Simulation summary

CH3C(CH)C(CH2)CH2 adsorbed on Ru(10-15) by rev-vdW-DF2 => closest C(ads)–Ru(surf) contact 2.06 Å, d(C–H) in the adsorbate 1.15 Å, largest C-C bond length inside the adsorbate 1.52 Å